formula; case; functional; remark; result
threefold-coordinated N with a dangling bond (bonded to three Ga) near Si3N4/GaN interfaces on polar GaN faces; 1.0 Å into the GaN from interface 2, the N face, (000-1), of GaN against Si3N4; DFT-HSE06; "one site in one model; this method failed its lab check on Si and SiC"; "vertical CTL from q = 0 to q = -1 with respect to the GaN VBM 2.08 eV; E_rel (q: 0 → -1, after the vertical transition) 0.70 eV; vertical CTL from q = -1 to q = 0 with respect to the GaN VBM 0.76 eV; E_rel (q: -1 → 0, after the vertical transition) 0.62 eV; mass-weighted displacement ΔQ between charge states 0 and -1 1.9 amu^½ Å"
nitrogen vacancy (V_N) in the vicinity of the Al2O3/GaN(0001) interface; 6.1 Å into the GaN from interface 2, the N face, (000-1), of GaN against Al2O3, at a site bonded to 4 Ga; DFT-HSE06; "one site in one model; this method missed its lab check"; "vertical CTL from q = 0 to q = -1 with respect to the GaN VBM 3.83 eV; E_rel (q: 0 → -1, after the vertical transition) 0.71 eV; vertical CTL from q = -1 to q = 0 with respect to the GaN VBM 2.35 eV; E_rel (q: -1 → 0, after the vertical transition) 0.77 eV; mass-weighted displacement ΔQ between charge states 0 and -1 2.9 amu^½ Å"
an N vacancy near the interface of SiO2 on the polar faces of GaN; 1.3 Å into the GaN from interface 1, the Ga face, (0001), of GaN against SiO2, at a site bonded to 4 Ga; DFT-HSE06; "one site in one model; the defect moves or rebonds away from this site; includes a wider rearrangement of the stack; this method missed its lab check; includes rebonding"; "vertical CTL from q = 0 to q = +1 with respect to the GaN VBM 1.23 eV; E_rel (q: 0 → +1, after the vertical transition) 1.56 eV; mass-weighted displacement ΔQ between charge states +1 and 0 13.8 amu^½ Å"